- calcium tungsten manganese phosphide (CaWMnP2) [No. 119], uniaxially strained by +1% along [100]: PBEsol density of states within about 0.2 eV of the Fermi level 0.650 states/eV per atom, spin polarisation near the Fermi level -2.12 %, largest spin moment on one atom 2.302 μB, energy relative to the unstrained cell 0.554 meV/atom, uniaxial stress, positive in tension 1.069 GPa
- cesium platinum fluoride (CsPtF6) [No. 166], uniaxially strained by -1% along [1-100]: v2-sregTM density of states within about 0.2 eV of the Fermi level 1.618 states/eV per atom